Computed values

| Formula | Space group | Theory | Result |
|---|---|---|---|
| BaSrLaBiO6 | Pc, no. 7 | r2SCAN | average on-site force constant of Ba 103 N/m; average on-site force constant of Sr 149 N/m; average on-site force constant of La 162 N/m; average on-site force constant of Bi 458 N/m; average on-site force constant of O 134 N/m |
| Zn2Mn2Nb2O9 | P-3c1, no. 165 | r2SCAN+U | average on-site force constant of Zn 135 N/m; average on-site force constant of Mn 135 N/m; average on-site force constant of Nb 523 N/m; average on-site force constant of O 199 N/m |
| La3FeAlS7 | P6_3, no. 173 | r2SCAN | average on-site force constant of La 111 N/m; average on-site force constant of Fe 65 N/m; average on-site force constant of Al 217 N/m; average on-site force constant of S 110 N/m |
| NaNbO2F2 | P2_1/c, no. 14 | r2SCAN | average on-site force constant of Na 51 N/m; average on-site force constant of Nb 571 N/m; average on-site force constant of O 236 N/m; average on-site force constant of F 117 N/m |